PBE predicts that FeRu3PtNi3 in P-4m2 has a volume per atom of 12.7 Å^3/atom.
PBEsol predicts that SnPb3SSe2Te in Fmmm has a volume per atom of 28.4 Å^3/atom.
MEAM (force field) predicts that tetragonal Co3 Fe1 in P4/mmm has a volume per atom of 11.3 Å^3/atom.
PET-MAD-S 1.6 (machine-learned potential) gives hexagonal Ag1 La3 in P6₃/mmc (at 3 GPa) (remark: doubtful: it relaxed to a cell whose proportions differ from the given one's by over 8%) a volume per atom of 27.7 Å^3/atom.
LDA predicts that cubic Ca1 Cs1 H3 in Pm3̄m (-1% biaxial strain in the (111) plane) has a volume per atom of 17.6 Å^3/atom.
SevenNet-0 (machine-learned potential) gives tetragonal Br1 Cl1 Li6 O2 in P4/mmm a volume per atom of 12.3 Å^3/atom.
PBEsol gives trigonal Mg1 Mn1 O2 in P3m1 (remark: not the ground state) a volume per atom of 12.6 Å^3/atom.
PBEsol gives Sc5In2GaN8 in Cm a volume per atom of 11.3 Å^3/atom.